Calculated properties

AlAs₇Ga₆InSb [Cm] was studied in PBEsol, where its mixing enthalpy with respect to Cm Ga<sub>6</sub>Al<sub>2</sub>As<sub>7</sub>Sb and Cm Ga<sub>6</sub>In<sub>2</sub>As<sub>7</sub>Sb equals 1.417 meV/atom. Within r2SCAN+SOC, a (010) slab of RhZrMg [Pnma] (9.4 Å slab) is found to have a work function Φ of 3.9 eV. Within r2SCAN+rVV10, Ge<sub>6</sub>SnSe<sub>8</sub> [R-3] is found to have a calculated lowest direct band-gap energy E<sub>dir</sub> of 0.643 eV. Within MGGAC, a (100) film of WHfO<sub>4</sub> (approximately 10 Å in thickness, {110}-oriented in the parent tetragonal frame, sulfur in place of the outermost oxygen) is found to have a work function Φ of 5.7 eV. Al<sub>5</sub>Rh<sub>4</sub>Ir [P4/mmm] was studied in LDA (remark: doubtful: it includes the strain energy of another functional's geometry), where its ΔE<sub>f</sub> equals -1.1 eV per atom. Within r2SCAN, CoNi2Cu2Al5 [P4mm] is found to have a N(E) within ~0.4 eV of E<sub>F</sub> of 0.307 states/eV per atom, a DOS spin polarization near E<sub>F</sub> of 0.59 % and a maximum atom-resolved spin moment of 0.808 μB. A neutral Si vacancy (site 1 of 4) in Sn5Ge3Si4 [P3m1] (36-atom cell) was studied in r2SCAN, where its calculated occupied-unoccupied gap equals 0.000 eV. Within r2SCAN+D3(BJ), a sheet of Bi<sub>2</sub>PoSe<sub>2</sub> [R3m] (2-layer slab) is found to have a hole eff. mass (directional harmonic avg.) of 0.633 m₀. As measured, undoped TiS2 (P-3m1) has a band gap of 0.2 eV (approximate, degenerate semiconductor). Within HSE06+D3(BJ), an As dopant on a Ti site (AsTi) in 1T-TiS<sub>2</sub> (1 out of 9) is found to have a calculated width of the largest electronic gap close to E<sub>F</sub> of 0.673 eV and a calculated occupied-unoccupied gap of 0.000 eV. Ru<sub>3</sub>CoV<sub>4</sub> [Im-3m] was studied in PBEsol, where its bulk modulus equals 259 GPa. A (010) slab of SnAg<sub>2</sub>Se<sub>3</sub> [Imm2] (12.6 Å slab) was studied in r2SCAN, where its work function Φ equals 5.1 eV. Within PBEsol, a (110) slab of Mo<sub>2</sub>AsS<sub>2</sub> [P2<sub>1</sub>/m] (11.2 Å slab) (remark: doubtful: the cell's symmetry or starting geometry may have kept it from a lower structure) is found to have a surface energy of 1.9 J m⁻². The neutral Cr vacancy (VCr) (site 3 of 3) in HfCrCN [P3m1] (simulation box of 48 atoms) was studied in HSE06, where its total magnetization of the cell equals 29.09 μB and its maximum atom-resolved spin moment equals 2.942 μB. Within optB88-vdW, a Tl dopant on a Ga site (TlGa) in Al<sub>3</sub>Ga<sub>2</sub>Sr<sub>2</sub>Ba [P6<sub>3</sub>/mmc] (1 out of 8) is found to have a N(E) within ~0.4 eV of E<sub>F</sub> of 0.443 states/eV per atom. ScGe<sub>2</sub>Sb<sub>3</sub>Te<sub>8</sub> [Cm] was studied in r2SCAN+rVV10, where its avg. interlayer spacing equals 13.84 Å. Within r2SCAN+SOC, a (110) slab of In<sub>2</sub>CuPd<sub>3</sub> [P4/mmm] (6.9 Å slab) is found to have a work function Φ of 4.6 eV. Within PET-OMat-S (machine-learned potential), a (110) slab of NiFe<sub>2</sub>As [I-4] (12.9 Å slab) is found to have a surface energy of 0.9 J m⁻². PtSnS4 [C2/m] was studied in SevenNet-l3i5+D3(BJ) (machine-learned potential), where its bulk modulus equals 46 GPa. A (101) slab of Zn<sub>4</sub>Rh<sub>5</sub>Si [P4/mmm] (5.8 Å slab) was studied in N12 (remark: doubtful: it includes the strain energy of another functional's geometry), where its surface energy equals 2.2 J m⁻². An Au dopant on a Pd site (Au<sub>Pd</sub>) (site 1 of 2) in D022 Pd<sub>3</sub>V [I4/mmm] (1 out of 24) was studied in EV93 (remark: doubtful), where its total magnetization of the cell equals 6.435 μB. The (110) surface of Ca5Pd4Ag [P4/mmm] (7.4 Å film) was studied in LDA (remark: doubtful: it includes the strain energy of another functional's geometry), where its surface energy equals 0.9 J m⁻². Within WC, the (100) surface of ScBiSe3 [P21/m] (13.0 Å film) is found to have a calculated lowest direct band-gap energy E<sub>dir</sub> of 0.993 eV. Within r2SCAN, a Pt dopant on an Ir site (PtIr) (site 2 of 2) in Ir<sub>6</sub>FeW [P4/mmm] (1 out of 24) is found to have a N(E) within ~0.4 eV of E<sub>F</sub> of 0.582 states/eV per atom, a total magnetization of the cell of 0.000 μB and a maximum atom-resolved spin moment of 3.442 μB. The (001) surface of Co2PtNi8 [C2/m] (5.4 Å film) was studied in vdW-DF-C09, where its work function Φ equals 3.9 eV. Within PBEsol, a (100) slab of ZnSr<sub>2</sub>Sb<sub>2</sub> [Cmc2<sub>1</sub>] (9.2 Å slab) is found to have a surface energy of 0.8 J m⁻². MgPt6Ga [P4/mmm] was studied in LDA, where its N(E) within ~0.4 eV of E<sub>F</sub> equals 0.668 states/eV per atom. Na substituting for Co in PtCoO2 [R-3m] (1 in 7) was studied in r2SCAN, where its lattice parameter a equals 2.838 Å, its lattice parameter c equals 17.94 Å, its ⟨d<sub>NN</sub>⟩ (dopant site, 6-fold coordination) equals 2.086 Å and its atomic volume change ΔΩ/Ω<sub>0</sub> equals 1.571 %. Within r2SCAN, the neutral Co vacancy (VCo) in Al<sub>3</sub>Ni<sub>3</sub>PtCo [P4mm] (simulation box of 32 atoms) is found to have an average outward movement of the atoms coordinating the defect site of -0.051 Å and a largest atomic shift in the host crystal of 0.074 Å. AlRuZr [Cmcm] was studied in PBEsol, where its ΔE<sub>f</sub> equals -0.6 eV per atom. Sn<sub>2</sub>SrCs<sub>2</sub>Se<sub>4</sub> [C2/m] was studied in SG4, where its CBM effective mass equals 0.33 m₀. Within PBEsol, a (110) film of PdBaS<sub>2</sub> (thickness ≈ 11 Å, Ca substituted for the outermost Ba) is found to have a calculated VBM–CBM gap of 0.5 eV. The neutral H interstitial (H<sub>i</sub>) in GaMg<sub>3</sub> [P-6m2] (Mg-rich case, periodic cell with 48 atoms) was studied in r2SCAN, where its energy of formation equals 0.2 eV.